the gas-phase reaction [Sc(OH)3]2 → 2 Sc(OH)3 by a collision-limit estimate on CCSD(T)//PBE0-D3(BJ) (remark: not checked against measurements) -> common logarithm of an upper bound on the high-pressure-limit rate constant in s⁻¹ at 200 °C -13.1, common logarithm of an upper bound on the high-pressure-limit rate constant in s⁻¹ at 300 °C -7.5, common logarithm of an upper bound on the high-pressure-limit rate constant in s⁻¹ at 400 °C -3.6